Computed values

YGaAl2N4 (space group Pmm2) / optPBE-vdW / volume: 12.7 Å³ per atom
TiWAl (space group I4mm) / PBEsol / lowest optical phonon at the zone centre (negative if imaginary): 200.4 cm⁻¹
TaNbCuNi (space group P4mm) / r2SCAN / energy of formation: -0.04 eV per atom
Ag3VTe4 (space group P-43m) / PBEsol / lowest optical phonon at the zone centre (negative if imaginary): 33.61 cm⁻¹
Cd2Zn3Se4Te (space group Imm2) / PBEsol / lowest optical phonon at the zone centre (negative if imaginary): 33.20 cm⁻¹
Ta4NiPd5 (space group Cmmm) / r2SCAN / density: 14.10 g/cm³ / mean distance to the nearest neighbour: 2.776 Å / lattice constant a: 3.969 Å / lattice constant b: 19.65 Å / lattice constant c: 3.970 Å / mean distance from the Ni site to its 12 nearest neighbours: 2.783 Å
ScAu4Sn (space group F-43m) / PET-MAD-S 1.6 (machine-learned potential) / shear modulus (Hill average): 14.21 GPa / Young's modulus (Hill average): 40.79 GPa / elastic constant C11: 113.9 GPa / elastic constant C12: 99.33 GPa / elastic constant C44: 22.18 GPa / highest zone-centre vibration of the computed cell: 223.4 cm⁻¹
TiIrZnAl (space group F-43m) / PET-MAD-S 1.6 (machine-learned potential) / lowest optical phonon at the zone centre (negative if imaginary): 101.0 cm⁻¹
In2SSe2 (space group R-3m) / HSE06+D3 / lowest optical phonon at the zone centre (negative if imaginary): -129.8 cm⁻¹
Nb3In (space group Pm-3n), pressure: 3 GPa / MS0 / calculated band gap: 0.00 eV [lab value: Nb3In (Pm-3n) at ambient pressure: band gap = 0 eV (a metal, no gap)]
Ba3Pb2SnS6 (space group C2) / WC / calculated band gap: 1.67 eV
LiFeF6 (space group P312), on the lattice of LiRuF6 / PBEsol+U / largest spin moment on one atom: 2.699 μB